At the PET-MAD-S 1.6 (machine-learned potential) level, rhombohedral In6GaTe6Se [R3m, #160] (+2% equibiaxial strain in (0001)) shows an average volume per atom of 29.5 Å³ per atom. At the PBEsol level, rhombohedral Zr5C2N3 [R-3m, #166] shows an average volume per atom of 12.2 Å³ per atom. At the PET-OMAD-S+D3(BJ) (machine-learned potential) level, orthorhombic AlB7N8 [Fmm2, #42] (P = 0.5 GPa) shows an average volume per atom of 9.0 Å³ per atom. According to PET-MAD-S 1.6 (machine-learned potential), Sr3ZrHf2O9 [P4/mmm] (+3% biaxial strain in the (001) plane) has an average volume per atom of 14.7 Å³ per atom.